Calculated properties

| Formula | Space group | Functional | Result |
|---|---|---|---|
| PtCuAu6(110) | No. 225 | r2SCAN | surface energy 1.19 J m-2 |
| YCd2AsSe2 | P-3m1 | r2SCAN+rVV10 | average volume per atom 27.4 Å3/atom |
| Tl2Ba2O3 | No. 166 | r2SCAN+rVV10 | mean specific surface energy of the Wulff polyhedron 0.33 J m-2; largest {hkl} Wulff area fraction 46 %; Wulff shape flatness 2.12; particle elongation (Gibbs–Wulff construction) 1; sphericity of the Wulff shape 0.79; formation energy of a 5-nanometer particle -1.844 eV atom⁻¹ |
| Y2Zr5O12S | No. 11 | r2SCAN+rVV10 | magnetization M 0.00 μB/atom |
| Sr3NTe | No. 221 | r2SCAN | magnetization M 0.00 μB/atom |
| Sr7CuBi2(110) | No. 36 | PET-MAD | ΔE_ads of undissociated N2 (relaxed and computed with an ML potential) -2.12 eV |
| K2Ba5S2 | No. 164 | r2SCAN+rVV10 | average volume per atom 52.9 Å3/atom |
| RbAsS6 | P21/m | r2SCAN+rVV10 | mass per unit volume 2.72 g/cc; ΔE vs. competing phases 38 meV per atom; cohesive energy per atom 3.16 eV atom⁻¹ |